DFT results

We ran RPBE ΔSCF on r2SCAN+rVV10 geometries on a surface Cu atom (bonded to 9 Cu, and to C and W of the adsorbate; 0.1 Å above the adsorbate-free surface's top heavy atom; one of 2 alike) beside reacted W(CO)6 (split into C5O5W (on Cu) and CO (on Cu)) on clean Cu(111) surface (coverage = 1.14/nm2) (remark: its lab check passed, but had no case like this; other products may be lower) and found that its Cu 2p3/2 BE (vs. EF, one-point calibration to experiment) is 932.75 eV and its Cu 2p3/2 CLS relative to the substrate component is -0.06 eV.